Computed values

At the the study of doping limits (r2SCAN, against HSE06's band edges) level, KAgTe (space group P4/nmm) shows a p-type Fermi level limit above Ev of -0.53 eV, an upper limit of the Fermi level under n-type doping, measured down from the CBM of 0.86 eV and a doping limit (lesser of n-type and p-type) of -0.53 eV.
At the the study of doping limits (r2SCAN, against HSE06's band edges) level, ZnZrNb2O8 (space group P2) shows a p-type Fermi level limit above Ev of 2.41 eV.
According to the study of doping limits (r2SCAN, against HSE06's band edges), perovskite KTaO₃ has a p-type Fermi level limit above Ev of 0.91 eV and an upper limit of the Fermi level under n-type doping, measured down from the CBM of -1.26 eV.
At the the study of doping limits (r2SCAN+rVV10, against HSE06's band edges) level, CuAlSnS₄ (space group P4₁22, no. 91) shows a p-type Fermi level limit above Ev of 0.42 eV and an upper limit of the Fermi level under n-type doping, measured down from the CBM of 0.17 eV.
At the the study of doping limits (r2SCAN+rVV10, against HSE06's band edges) level, ZnBeSe₂ (space group I4̄2d, no. 122) shows a p-type Fermi level limit above Ev of -0.55 eV and an upper limit of the Fermi level under n-type doping, measured down from the CBM of 0.87 eV.
At the the study of doping limits (r2SCAN, against HSE06's band edges) level, Cu2MgSiSe2S2 (space group Pmn21) shows a p-type Fermi level limit above Ev of -0.01 eV and an upper limit of the Fermi level under n-type doping, measured down from the CBM of 1.423 eV.
According to the study of doping limits (r2SCAN+rVV10, against HSE06's band edges), AgMgGaTe₃ (space group I4̄2d, no. 122) has a p-type Fermi level limit above Ev of 0.42 eV and an upper limit of the Fermi level under n-type doping, measured down from the CBM of 0.625 eV.
According to the study of doping limits (r2SCAN, against HSE06's band edges), Rb₂SrZn₂O₄ (space group C2/m, no. 12) has a p-type Fermi level limit above Ev of 0.80 eV and an upper limit of the Fermi level under n-type doping, measured down from the CBM of -0.06 eV.
According to the study of doping limits (r2SCAN, against HSE06's band edges), Ag₂MgGeTe₄ (space group I4̄, no. 82) has a p-type Fermi level limit above Ev of 0.14 eV, an upper limit of the Fermi level under n-type doping, measured down from the CBM of 0.44 eV and a doping limit (lesser of n-type and p-type) of 0.14 eV.
According to the study of doping limits (r2SCAN, against HSE06's band edges), Ba3Bi2TeO9 (space group P-3c1) has a p-type Fermi level limit above Ev of 0.42 eV.
According to the study of doping limits (r2SCAN+rVV10, against HSE06's band edges), Ag₂BeSnS₄ (space group I4̄, no. 82) has a p-type Fermi level limit above Ev of 0.21 eV and an upper limit of the Fermi level under n-type doping, measured down from the CBM of 0.439 eV.
At the the study of doping limits (r2SCAN, against HSE06's band edges) level, chalcopyrite CuInS₂ (space group I4̄2d, no. 122) shows a p-type Fermi level limit above Ev of -0.15 eV, an upper limit of the Fermi level under n-type doping, measured down from the CBM of -0.26 eV and a doping limit (lesser of n-type and p-type) of -0.26 eV.